First-principles data

With PBEsol on HSE06 geometries, we obtain for Cl on C's site next to vanadium (V, which isn't a vacancy) on Si's site in 4H-SiC (P63mc) (4H polytype, charge +2, spin 1, on the quasi-cubic site of C and the quasi-cubic site of Si, about C3v symmetry) a net spin on all the C atoms of 0.18 electrons, a net spin on all the Cl atoms of 0.06 electrons, a net spin on all the Si atoms of 0.20 electrons and a net spin on all the V atoms of 1.56 electrons. With r2SCAN on HSE06 geometries, we obtain for a calcium–carbon defect pair (Ca_Zr–C_O) in monoclinic zirconia (defect charge -1, S = 1/2, O position (3 × Zr, d_avg = 2.09 Å), ~C1 point symmetry) a net spin on all the C atoms of 0.69 electrons, a net spin on all the Ca atoms of 0.00 electrons, a net spin on all the O atoms of 0.22 electrons and a net spin on all the Zr atoms of 0.09 electrons. With r2SCAN on HSE06 geometries, we obtain for a substitutional selenium dopant (Se_C) in diamond (carbon) (Q = +1, S = 1/2, point group ~Cs) a net spin on all the C atoms of 0.76 electrons and a net spin on all the Se atoms of 0.24 electrons.